Computed values

amorphous-phase InGaZnO4, Zn atom (neighbours O at 1.89, 1.90 and 1.92 Å; nearest metal Zn at 2.89 Å; 2.37 Å from the defect) at interstitial H (charge 0; as H on metal; nearest metals Zn at 1.8 Å, Zn at 2.4 Å, Ga at 2.4 Å, In at 2.5 Å and In at 2.9 Å) by LAK on r²SCAN geometries (remark: a learned potential made the glass; the isotropic part lacks core polarization; this form is never the stable one in HSE06) → isotropic part of the ⁶⁷Zn hyperfine interaction -13.7 MHz, principal value of A(⁶⁷Zn) with the smallest magnitude -12.8 MHz, intermediate-magnitude ⁶⁷Zn A-tensor principal component -13.2 MHz, principal value of A(⁶⁷Zn) with the largest magnitude -15.1 MHz